First-principles data

| Crystal | Symmetry | Case | Functional | Remark | Formation enthalpy [eV] |
|---|---|---|---|---|---|
| Hf2PdNi3Al2 | P3m1 | neutral Ni-on-Al antisite (next to 6 Ni), 32-atom cell, from the pure elements | HSE06 | doubtful: it includes the strain energy of another functional's geometry | 1.87 |
| Ga$_{5}$AlP$_{3}$Sb$_{3}$ | Pmm2 | neutral gallium on the antimony site (site 3 of 3), 24-atom cell, from the pure elements | PBEsol | - | 0.83 |
| ScHfPtPd | F$\bar{4}$3m | neutral vacant palladium site, 32-atom cell, from the pure elements | PET-OMAD-S (machine-learned potential) | - | 1.77 |
| In4P3As | Pm | neutral P vacancy (site 1 of 6), 32-atom cell, from the pure elements | HSE06 | doubtful: it includes the strain energy of another functional's geometry | 2.78 |
| PtAu$_{2}$Zn | P4/mmm | neutral vacant gold site, 32-atom cell, from the pure elements | HSE06 | doubtful: it includes the strain energy of another functional's geometry | 0.97 |
| Y$_{3}$Cu$_{2}$Al | P4/mmm | neutral vacant aluminum site, 24-atom cell, from the pure elements | PBEsol | - | 1.70 |
| HfNbSeTe$_{3}$ | Pm | neutral niobium on the tellurium site (site 2 of 3), 24-atom cell, from the pure elements | rVV10 | - | 3.11 |
| VMo$_{2}$TaS$_{8}$ | Pmm2 | neutral vacant molybdenum site (site 2 of 2), 24-atom cell, from the pure elements | r2SCAN+rVV10 | doubtful: it includes the strain energy of another functional's geometry | 5.02 |
| TiSnS$_{4}$ | P3m1 | neutral interstitial sulfur, 36-atom cell, from the pure elements | r2SCAN+D3(BJ) | - | 0.79 |
| Ag$_{12}$Zn$_{3}$Al | P4/mmm | neutral carbon in an interstitial position, 32-atom cell, from the pure elements | PET-OMAD-S (machine-learned potential) | - | 3.60 |
| Ti$_{2}$WCo$_{9}$ | R3m | neutral titanium on the cobalt site (site 2 of 3), 36-atom cell, from the pure elements | r²SCAN | - | -0.13 |
| In5AlP2As4 | P3m1 | neutral As vacancy (site 4 of 4), 48-atom cell, from the pure elements | r2SCAN+rVV10 | doubtful | 2.91 |